DFT results

## α-cristobalite SiO₂(101) with a single-silanol density of 4.9 nm⁻², band of the antisymmetric N-C stretch of CH3 bonded to N (3 modes per cell) at the reacting site after the step Ge-O-H* + Hf(NMe2)4 → Ge-O-Hf(NMe2)3* + HNMe2 (earlier: GeCl4 binds at O-H and loses Cl as HCl, then H2O replaces the grafted group's Cl with OH, releasing HCl (three times)), cell area 1.6 nm²
rev-vdW-DF2 results
remark: the product may have lower forms
mean length of the bonds involved in the stretch: 1.458 Å